r²SCAN+rVV10 predicts that Y5SbSe5 (C2/m) has an Y 4d orbital occupancy per atom of 2.0, a Sb 5s orbital occupancy per atom of 1.4, a centre of gravity of the occupied Sb 5s states with respect to the Fermi energy of -10.27 eV, a Sb 5p orbital occupancy per atom of 3.9, a centre of gravity of the occupied Sb 5p states with respect to the Fermi energy of -3.22 eV and a Se 4p orbital occupancy per atom of 4.7.